First-principles data

compound, symmetry, case, method, remark, site spin magnetisation (Voronoi-cell integration) [electrons]
Hf1 O2, Pca21, "hydrogen in an interstitial position paired with hafnium-site scandium, charge -1, spin 1/2, about C1 symmetry, nucleus: Hf with 7 O at 2.03 to 2.27 Å, 4.71 Å from the atom with the most spin", DD-PBE0 on HSE06 geometries, this charge is never the stable one; the electron may be partly the host's own, 0.006
cubic GaAs, -, "tantalum in an interstitial position, charge +2, spin 3/2, about Td symmetry, nucleus: Ga with 4 As at 2.44 to 2.48 Å, 4.72 Å from the atom with the most spin, mean of 12 alike", r2SCAN on HSE06 geometries, -, 0.009
4H-SiC, -, "silicon-site molybdenum, 4H polytype, charge 0, spin 1, on the quasi-cubic site of Si, about C3v symmetry, nucleus: Mo with 4 C at 2.02 to 2.07 Å, part of the defect and with the most spin", DD-PBE0 on HSE06 geometries, -, 1.524
ordered Hf0.5Zr0.5O2, Pc, "oxygen interstitial paired with hafnium-site tungsten, polar orthorhombic phase, Hf and Zr in alternate (001) planes, charge -1, spin 1/2, about C1 symmetry, nucleus: Hf with 7 O at 2.07 to 2.26 Å, 3.6 Å from the atom with the most spin", DD-PBE0 on HSE06 geometries, -, 0.005
c-Si, -, "single vacancy paired with substitutional bismuth, charge 0, spin 1/2, about Cs symmetry, nucleus: Si with 4 Si at 2.36 Å, 3.84 Å from the atom with the most spin, mean of 2 alike", DD-PBE0 on HSE06 geometries, the ground state is unsure; may be spin-contaminated, 0.030
zinc-blende GaP, F-43m, "Si on Ga's site next to a vacancy of P, charge -1, spin 1/2, about C1 symmetry, nucleus: Ga with 3 P at 2.39 to 2.41 Å, with the most spin", PBEsol on HSE06 geometries, "a lower, rearranged state exists", 0.328